First-principles data

With revPBE, we obtain for Ta substituting for Nb (Ta_Nb) in trigonal NbWS₂Te₂ in P3m1, no. 156 (25% Ta) (remark: doubtful: the cells may differ in a second way, such as a distortion that only some of them made, so their differences needn't come from the stated change) an electronic density of states near the Fermi level (within about 0.4 eV) of 0.417 states/eV per atom.